Simulation summary

With HSE, we obtain for Be on Ga's site next to interstitial Li in beta-Ga2O3 (space group C2/m) (charge +1, spin 1/2, on the Ga site with 4 O at a mean 1.84 Å, about Cs symmetry, nucleus: O with 1 Li at 1.97 Å and 2 Ga at 2.07 to 2.08 Å, with the most spin) an isotropic hyperfine parameter a for ¹⁷O of -46.8 MHz, an anisotropic ¹⁷O hyperfine coupling constant b (A∥ = a + 2b) of -127 MHz, an eQV_zz/h at the ¹⁷O nucleus of -15.0 MHz, a quadrupolar asymmetry parameter η<sub>Q</sub> of 0.03, an atomic spin population (Voronoi partitioning) of 0.850 electrons and a s-orbital spin population in the atom's PAW sphere of 0.012 electrons.
Calculations on palladium substituting for titanium (PdTi) in rutile (TiO<sub>2</sub>) (charge +1, spin 1/2, about C1 symmetry, nucleus: O with 3 Ti at 1.92 to 2.03 Å, 2.74 Å from the atom with the most spin, mean of 2 alike) with DD-PBE0 on HSE06 geometries (remark: a lower, rearranged state exists) yield an isotropic hyperfine parameter a for ¹⁷O of -4.83 MHz, an anisotropic ¹⁷O hyperfine coupling constant b (A∥ = a + 2b) of -5.74 MHz, an eQV_zz/h at the ¹⁷O nucleus of 1.61 MHz and an atomic spin population (Voronoi partitioning) of 0.033 electrons.
Calculations on molybdenum substituting for indium (MoIn) in cubic In<sub>2</sub>O<sub>3</sub> (charge +1, spin 1, on the In site with 6 O at a mean 2.19 Å, about C2 symmetry, nucleus: O with 1 Mo at 2.01 Å and 3 In at 2.24 to 2.30 Å, 2.01 Å from the atom with the most spin, mean of 2 alike) with PBEsol on HSE06 geometries yield an isotropic hyperfine parameter a for ¹⁷O of -2.73 MHz, an anisotropic ¹⁷O hyperfine coupling constant b (A∥ = a + 2b) of -2.41 MHz and an atomic spin population (Voronoi partitioning) of 0.042 electrons.
With r2SCAN on HSE06 geometries, we obtain for Nb on Zr's site in monoclinic ZrO2 (space group P21/c) (charge 0, spin 1/2, about C1 symmetry, nucleus: O with 1 Nb at 2.05 Å and 2 Zr at 2.05 to 2.17 Å, 2.05 Å from the atom with the most spin) (remark: in a test radical the isotropic part was over 25% off the all-electron value) an isotropic hyperfine parameter a for ¹⁷O of -0.22 MHz and an anisotropic ¹⁷O hyperfine coupling constant b (A∥ = a + 2b) of -3.19 MHz.
Calculations on La on Hf's site next to La on Zr's site in HfZrO4 (space group Pc) (polar orthorhombic phase, Hf and Zr in alternate (001) planes, charge -1, spin 1/2, about C1 symmetry, nucleus: O with 2 Hf at 2.07 to 2.11 Å and 1 Zr at 2.16 Å, 2.68 Å from the atom with the most spin) with DD-PBE0 on HSE06 geometries (remark: this charge is never the stable one; the defect's images may have set the spin's place) yield an isotropic hyperfine parameter a for ¹⁷O of -5.86 MHz, an anisotropic ¹⁷O hyperfine coupling constant b (A∥ = a + 2b) of -6.64 MHz, an eQV_zz/h at the ¹⁷O nucleus of 1.09 MHz and an atomic spin population (Voronoi partitioning) of 0.037 electrons.
With DD-PBE0 on HSE06 geometries, we obtain for the complex formed by tin substituting for hafnium and calcium substituting for hafnium (SnHf–CaHf) in m-HfO<sub>2</sub> (charge -1, spin 1/2, about C1 symmetry, nucleus: O with 1 O at 2.16 Å and 3 Hf at 2.16 to 2.18 Å, 2.16 Å from the atom with the most spin) (remark: this charge is never the stable one) an isotropic hyperfine parameter a for ¹⁷O of -66.9 MHz, an anisotropic ¹⁷O hyperfine coupling constant b (A∥ = a + 2b) of -79.2 MHz, an eQV_zz/h at the ¹⁷O nucleus of -7.57 MHz and an atomic spin population (Voronoi partitioning) of 0.485 electrons.
With r2SCAN on HSE06 geometries, we obtain for the complex formed by silicon substituting for aluminum and magnesium substituting for aluminum (SiAl–MgAl) in sapphire (Al<sub>2</sub>O<sub>3</sub>) (charge -1, spin 1/2, about C1 symmetry, nucleus: O with 1 Si at 1.73 Å and 3 Al at 1.89 to 2.09 Å, 1.73 Å from the atom with the most spin) (remark: this charge is never the stable one; in a test radical the isotropic part was over 25% off the all-electron value) an isotropic hyperfine parameter a for ¹⁷O of -88.5 MHz and an anisotropic ¹⁷O hyperfine coupling constant b (A∥ = a + 2b) of -6.89 MHz.
Calculations on the complex formed by silicon on the hafnium site and lanthanum substituting for hafnium (SiHf–LaHf) in hafnon (HfSiO<sub>4</sub>) (charge -2, spin 1/2, about C1 symmetry, nucleus: O with 2 Si at 1.64 to 1.71 Å and 1 La at 2.46 Å, 1.71 Å from the atom with the most spin) with HSE yield an isotropic hyperfine parameter a for ¹⁷O of -59.4 MHz, an anisotropic ¹⁷O hyperfine coupling constant b (A∥ = a + 2b) of -5.92 MHz, an eQV_zz/h at the ¹⁷O nucleus of -6.06 MHz, a quadrupolar asymmetry parameter η<sub>Q</sub> of 0.06, an atomic spin population (Voronoi partitioning) of 0.038 electrons and a s-orbital spin population in the atom's PAW sphere of 0.006 electrons.